Calculated properties

Calculations on Be₂CaP₂ (space group P3̄m1) with PET-MAD-S 1.6 (machine-learned potential) yield a direction-averaged lattice contribution to the thermal conductivity at 300 K of 23.22 W/(m·K), a κL perpendicular to c at 300 K of 25.85 W/(m·K), a c-axis lattice thermal conductivity at 300 K of 17.96 W/(m·K) and a κl,avg (300 K, no isotope scattering) of 23.98 W/(m·K).